Computed values

Formula & Space group & Case & Theory & Remark & Result \\
\hline
zinc-blende aluminum arsenide & - & vacancy on the aluminum sublattice complexed with silicon at the aluminum position (V_Al–Si_Al), in the lowest form on its migration path & HSE06 & not checked against measurements & lowest principal value of the elastic dipole (positive if it expands the crystal) (charge -2, Fermi level at the valence band top) -8.2 eV; middle principal value of the elastic dipole (positive if it expands the crystal) (charge -2, Fermi level at the valence band top) -7.6 eV; highest principal value of the elastic dipole (positive if it expands the crystal) (charge -2, Fermi level at the valence band top) -6.8 eV \\
Si32P4O74 model of phosphosilicate glass with one phosphorus atom per eight silicon atoms & - & one triplet O2 molecule, at one cell's lowest site, centred 3.09 Å from the nearest atom of the undisturbed glass, closest contact O to O 3.09 Å, at rest & r2SCAN+rVV10 & the glass is a bond-switching model; the search can miss sites where the gas takes an electron or reacts & Bader charge of the molecule -0.02 e; share of the free molecule's spin that stays on it 0.99; bond length in the molecule 1.225 Å; largest displacement of an atom of the glass 0.03 Å; strain energy of the glass 0.00 eV \\
CH2CHCHO(ads) on Ru(0001) & - & - & rev-vdW-DF2 & - & zero-point energy change on adsorption -0.02 eV; net Bader charge on the adsorbate -0.62 e; work function change on adsorption (one adsorbate per 1.02 nm²) -0.52 eV; highest harmonic wavenumber of the adsorbate 3064 cm-1 \\
polar orthorhombic (Pca21) Hf0.5Zr0.5O2 with Ce on 6.25% of the cation sites & - & (111) film at +1% biaxial strain, one quasi-random Hf15Zr15Ce2O64 cell, uniform polarization reversal through the tetragonal structure & PBEsol & the same calculation in r2SCAN+rVV10 missed its lab check; real films switch at far lower fields & intrinsic coercive field from the path's steepest slope (forward) 11.0 MV/cm; intrinsic coercive field from the path's steepest slope (backward) 10.6 MV/cm \\
C dangling bond back-bonded to three Si atoms near the interface of SiO2 on the polar faces of 4H-SiC (model 4) & - & 0.9 Å into the 4H-SiC from interface 2, the C face, (000-1), of 4H-SiC against SiO2 & TASK & one site in one model; the same calculation in HSE06 failed its lab check & transition level above valence band of 4H-SiC (0/-1) 1.09 eV \\
the reaction Ti(N(CH3)2)2Cl2(g) + 6 SiH3Cl(g) → TiSi2(s) + 2 CH3NCH2(g) + 4 SiCl2(g) + 10 H2(g) & - & - & ωB97M-V with measured sublimation enthalpies and rev-vdW-DF2's formation energy of the solid & this method missed its lab check & reaction enthalpy at 298 K 7.01 eV \\
wurtzite-type AlN containing O at 6.25% of anion sites and charge-balancing cation vacancies at 2.08% of cation sites & - & (0001) film at +2% biaxial strain, Al47N45O3 cell & r2SCAN+rVV10 & not checked against measurements & static permittivity perpendicular to c (at fixed strain) 7.88; static permittivity along c (at fixed strain) 9.76 \\
MeCHO adsorbed on TiN(111), with a full layer of NH in the places of the next N & - & coverage 1.08 per nm², intact & r2SCAN+rVV10 & not checked against measurements; an idealized termination & adsorption energy (negative if bound) -0.34 eV \\
gas-phase ligand exchange Nb((CH3)3CN)(N(CH3)2)3 + Al(CH3)3 → Nb((CH3)3CN)(N(CH3)2)2(CH3) + Al(N(CH3)2)(CH3)2 & - & - & collision-limit rate theory on PW6B95-D3(BJ)//ωB97X-D3(BJ) & not checked against measurements; no saddle was found, and the real rate may be far lower; the pair may be trapped as a complex & log10 of an upper bound on the rate constant in cm³ molecule⁻¹ s⁻¹ (100 °C, high-pressure limit) -9.7; log10 of an upper bound on the rate constant in cm³ molecule⁻¹ s⁻¹ (200 °C, high-pressure limit) -9.6; log10 of an upper bound on the rate constant in cm³ molecule⁻¹ s⁻¹ (300 °C, high-pressure limit) -9.5; log10 of an upper bound on the rate constant in cm³ molecule⁻¹ s⁻¹ (400 °C, high-pressure limit) -9.5 \\
Mo monomer on W(100) & - & - & transition-state theory on r2SCAN+rVV10 & this method missed its lab check on barriers; the slab's magnetism may be an artefact & rate per path of hopping in the easiest direction (25 °C) 3.8e-19 s⁻¹; rate per path of hopping in the easiest direction (100 °C) 6.8e-13 s⁻¹; rate per path of hopping in the easiest direction (250 °C) 9e-06 s⁻¹; rate per path of hopping in the easiest direction (400 °C) 0.080 s⁻¹ \\
reaction Ir(CH2CHCH2)(CO)3(g) + 1/2 H2(g) → Ir(s) + CH3CHCH2(g) + 3 CO(g) & - & - & RPBE//rev-vdW-DF2 & this method missed its lab check, putting depositions too far uphill & electronic reaction energy 1.27 eV; reaction free energy with each gas at 1 bar (200 °C) -0.59 eV; reaction free energy with each gas at 1 bar (300 °C) -0.96 eV; reaction free energy with each gas at 1 bar (400 °C) -1.32 eV \\
a-SiC:H with 42 at.% H (modeled as Si40C44H60) & - & one NH3 molecule, at one cell's lowest site, centred 2.28 Å from the nearest atom of the undisturbed glass, closest contact H to H 1.97 Å & r2SCAN on r2SCAN+rVV10 geometries & not checked against measurements; the glass is a bond-switching model & solution energy (from the free gas, negative if bound) 0.02 eV \\
antipolar orthorhombic (Pbca) HfO2 doped with 18.8 cat.% Sm, charge-compensated by oxygen vacancies on 4.69% of the O sites & - & stress-free, one quasi-random Hf26Sm6O61 cell & r2SCAN+rVV10 & not checked against measurements; the polar phase is strongly distorted; a more distorted form of the stress-free antipolar phase is lower & energy relative to the polar Pca21 phase 4.4 meV per formula unit \\
nickel monosilicide (NiSi) & Pnma, orthorhombic & B trapped at a vacancy of Si, B next to 6 Ni and 2 Si & r2SCAN & - & Bader charge of B -0.13 e; Bader volume of B 9.2 Å³ \\
O adsorbed on Si-terminated IrSi(011) & - & axes b < a < c, the most weakly bound atom of an adsorbed layer of 5.1 O atoms/nm² (4 per cell), with the others left on the surface, most stable site & rev-vdW-DF2 & the layer reconstructs the surface, and other reconstructions may be lower; metastable, as a structure with a displaced host atom lies lower & height of O above the clean surface's top atoms 1.00 Å; distance from O to the nearest Si 1.63 Å; distance from O to the nearest other O of the layer 3.53 Å; Bader charge of O -1.22 e \\
silicon-I & - & substitutional erbium dopant (Er_Si) & DD-RSH-CAM & not converged with the cell's size; a charge may not be stable; this method missed its lab check on levels & emission width at 300 K (electron capture at charge 0) 0.28 eV \\
pair of neutral Mg atoms in vacuum & - & lowest electronic state found, spin-unrestricted & scalar-relativistic r2SCAN & - & expectation value of S² (0.35 Å apart) 0.00; expectation value of S² (0.4 Å apart) 0.00; expectation value of S² (0.45 Å apart) 0.00; expectation value of S² (0.5 Å apart) 0.00; expectation value of S² (0.6 Å apart) 2.04; expectation value of S² (0.7 Å apart) 2.01 \\
alpha-quartz SiO2 & P3221 & F on O's site next to Sn on Si's site, charge 0, spin 1/2, about C1 symmetry, nucleus: F with 1 Si at 1.58 Å, part of the defect, 2.9 Å from the atom with the most spin & PBEsol on HSE06 geometries & in a test radical the isotropic part was over 25% off the all-electron value & isotropic ¹⁹F hyperfine coupling a 8.65 MHz; axial ¹⁹F hyperfine coupling b (A∥ = a + 2b) 1.38 MHz \\
organosilica glass (SiCOH) with Si:CH3 = 3:1 (model composition Si30C10O55H30) & - & reaction Si-O + HF → Si-F + H-O of one molecule with one Si-O bond, at one 1.63 Å bond picked for a low product, with the attacked Si bonded to 3 O and 1 C, and the leaving O to 2 Si at an angle of 151° to the bond & r2SCAN on r2SCAN+rVV10 geometries & the same calculation in r2SCAN+rVV10 missed its lab check on reaction energies; the glass is a bond-switching model & reaction energy (from the free gas and the empty glass, negative if favourable) -0.92 eV \\
(Sc, Ta) co-doped monoclinic ZrO2 (P21/c) with 6.25% Sc and 6.25% Ta on the cation sites & - & stress-free, one quasi-random Zr28Sc2Ta2O64 cell & HSE06 on r2SCAN+rVV10 geometries & not checked against measurements & theoretical band gap (counting any defect levels) 5.09 eV \\
substitutional Cl at the O site in a-InGaZnO with In:Ga:Zn = 2:1:1 & - & at an O site originally bonded to In at 2.02 Å, In at 2.06 Å, In at 2.12 Å, Fermi level at the conduction band minimum, against ½Cl2 and ½O2 & HSE06 & a learned potential made the glass; not checked against measurements; one site in one model; the ion has left its site, so it's more like an interstitial near a neutral vacancy & formation energy (charge -1) 2.67 eV \\
aluminum-doped 4H-SiC (P6_3mc) containing 3.0×10²¹ cm⁻³ of substitutional Al_C (6.25% of that sublattice) & - & periodic array of neutral dopants, site beside 4 Si (hexagonal), at the undoped r2SCAN lattice, site symmetry 3m, no spin-orbit coupling & LAK on r2SCAN geometries & not checked against measurements; another form is close in energy, and other methods may prefer it & shift of the valence band edge on doping (aligned at the host's cores) -0.273 eV; spectral weight kept by the valence band edge 70 %; share of the valence band edge on Al 0.3 %; spin splitting of the valence band edge (minority minus majority) 0.008 eV \\
aniline adsorbed on chlorinated rutile TiO2(110), with 2.6 terminal Cl and 2.6 bridging Cl per nm² & - & coverage 0.87 per nm², intact & ωB97M-V//r2SCAN+rVV10 & not checked against measurements; depends on the slab's thickness & adsorption energy (negative if bound) -1.82 eV \\
amorphous In-Zn oxide (In:Zn = 1:2) & - & O atom (bonded to 1 In and 3 Zn at 1.94 to 2.14 Å) (the lower in coupling of 2 such), defect-free, quenched sample 2 & LAK on r2SCAN geometries & such values missed their lab check; a learned potential made the glass & quadrupole coupling C_Q of ¹⁷O 2.75 MHz \\
Mo self-diffusion along the Σ5 (310)[001] symmetric tilt grain boundary in bcc Mo & - & - & PBEsol & the same calculation in r2SCAN missed its lab check & migration barrier of the Mo vacancy (along [001]) 1.18 eV; migration barrier of the Mo vacancy (along [1-30]) 1.35 eV; migration barrier of the Mo self-interstitial (along [001]) 0.10 eV; migration barrier of the Mo self-interstitial (along [1-30]) 1.04 eV \\
CoCp(CO)2 adsorbed on fluorinated monoclinic HfO2(-111), with 18.3 F per nm² & - & coverage 0.76 per nm², intact & RPBE-D3//r2SCAN+rVV10 & not checked against measurements; the surface is metastable, as it has a lower form; a bond of the surface opens & adsorption energy (negative if bound) -0.52 eV \\
zinc-blende GaAs & F-43m & Hf on Ga's site & r2SCAN & - & Bader charge of the Hf atom (defect charge +1) 1.83 e; Bader charge of the Hf atom (defect charge 0) 1.65 e \\
beta-Si3N4 & P63/m & interstitial Cr, in the lowest form on its migration path & HSE06 & not checked against measurements & relaxation volume (charge +1, Fermi level at the valence band top) 3.2 Å³; relaxation volume (charge +1, Fermi level at the conduction band bottom) 5.4 Å³ \\
a-In-Ga-O (cation ratio In:Ga = 1:1) & - & O atom (bonded to 1 In and 2 Ga; to 2 In and 2 Ga without the defect; 2.56 Å from the defect) at interstitial H (charge -1; as H on metal; nearest metals Ga at 1.7 Å, In at 2.0 Å, In at 2.7 Å, Ga at 3.0 Å and In at 3.6 Å) & LAK on r2SCAN geometries & such values missed their lab check; a learned potential made the glass; usually not the lowest form at this charge & quadrupole coupling C_Q of ¹⁷O 4.99 MHz \\
cobalt (Co) & P6_3/mmc, hexagonal & cleavage through a sheet of interstitial N in the (0001) plane, 4.78 N per nm² or 1 per 4 primitive cells of the plane, neutral cell, cut between atomic planes 1.98 Å apart & r2SCAN on rescaled PBEsol geometries & not checked against measurements & change in the rigid work of separation per N atom (from the pure crystal's) -0.58 eV; peak traction (in rigid separation, estimated at PBEsol's peak opening) 33.0 GPa; relative change in the peak traction (from the pure crystal's, estimated at PBEsol's peak opening) -5.0 % \\
isolated neutral Zr–I diatomic system & - & lowest electronic state found & scalar-relativistic r2SCAN & - & energy of the next electron configuration found above the lowest (1.5 Å apart) 0.74 eV; energy of the next electron configuration found above the lowest (1.6 Å apart) 0.06 eV; energy of the next electron configuration found above the lowest (1.8 Å apart) 0.14 eV; energy of the next electron configuration found above the lowest (2 Å apart) 0.13 eV; energy of the next electron configuration found above the lowest (2.2 Å apart) 0.06 eV; energy of the next electron configuration found above the lowest (2.4 Å apart) 0.02 eV \\
the reaction cyclo[CH(SiH)CHCHCHCH]* → (Cp)* + SiH* on Si-terminated tetragonal MoSi2(112) & - & - & rev-vdW-DF2 & the saddle has no imaginary mode on a rigid slab & Si-C distance in the transition state (breaking bond) 2.24 Å; net Bader charge on the adsorbate in the transition state -0.42 e; zero-point correction to the forward barrier -0.04 eV \\